Formula, Space group, System, Theory, Remark, CBM depth below vacuum [eV]
Hg₂BeTe₃, Cmc2₁, "(100) surface, 13.1 Å slab", HSE06, -, 3.62
CoLaN₃, C2/m, "(010) surface, 6.0 Å slab", HISS, -, 2.16
ordered Cs₀.₄Li₀.₆Br, C2/m, "(010) surface, 8.7 Å slab", GGA-PBEsol, -, 1.77
CuSiAsS, R3m, "(112̄0) surface, 3.8 Å slab", r2SCAN+SOC, -, 4.03
Sc₄N₂Se₃, C2/m, "(010) surface, 5.5 Å slab", HSE06, -, 3.20
AlYCO, P6₃mc, "(112̄0) surface, 6.9 Å slab", r2SCAN+D3(BJ), -, 1.67
MnCa₅P₄, Cm, "(010) surface, 8.1 Å slab", HSE06, not the ground state, 2.82
HfBaP₂, R3̄m, "(112̄0) surface, 3.9 Å slab", HSE06, -, 2.43
MgSn3O4, I4mm, "sheet, 1 layer", r²SCAN, doubtful, 2.25
Cr₂Mg₂O₇, C2/m, "(110) surface, 9.9 Å slab", HSEsol, -, 4.24
Ag₂SrS₂, P3̄m1, "(0001) surface, 13.8 Å slab", r²SCAN, -, 3.53
Cu₂ScYO₄, P3̄m1, "(112̄0) surface, 8.4 Å slab", LDA, -, 2.27
ZnCu₂Sr₂O₂Se₂, I4/mmm, "(100) surface, 8.1 Å slab", LDA, -, 3.43
RbK2Cl3, Immm, "(010) surface, 6.4 Å film", GGA-PBEsol, -, 1.22
Mg₂BaAs₂, I4/mmm, "(100) surface, 8.6 Å slab", TASK, -, 2.14
Ca2Zr3O8, C2/m, "(100) surface, 5.2 Å film", r²SCAN, -, 0.50
AlP3, -, "(10-11) film, about 10 Å thick", BEEF-vdW, -, 4.22
ReRb₂Cl₆, Fm3̄m, "(111) surface, 23.0 Å slab", HSEsol, not the ground state, 3.68
KFrI₂, R3̄m, "(101̄0) surface, 9.0 Å slab", r²SCAN, -, 2.17
SnCd₃Se₄, I4̄2m, "(100) surface, 15.6 Å slab", N12, -, 4.62
ordered Ga₀.₈Al₀.₂As, Imm2, "(100) surface, 8.1 Å slab", optB88-vdW, -, 3.94
KO, Cmce, "(110) surface, 4.8 Å slab", r2SCAN+D3(BJ)-ATM, -, 0.54
CdK₂GeO₄, I4̄, "(100) surface, 14.7 Å slab", r2SCAN+D3(BJ)-ATM, -, 3.27
ordered ZnS₀.₇₅Te₀.₂₅, R3m, "(112̄0) surface, 7.8 Å slab", GGA-PBEsol, -, 3.59